Computed values

Q: What does PBEsol give for Pb2GeSn (R-3m)?
A: The density of states within about 0.4 eV of the Fermi level is 0.227 states/eV per atom.

Task: estimate the r2SCAN result for PtRuScZr (F-43m, #216).
Answer: lattice constant a 6.540 Å, density 10.27 g/cm³, mean distance to the nearest neighbour 2.832 Å, shortest distance from Ru to its first shell of neighbours 2.832 Å and longest distance from Ru to its first shell of neighbours 2.832 Å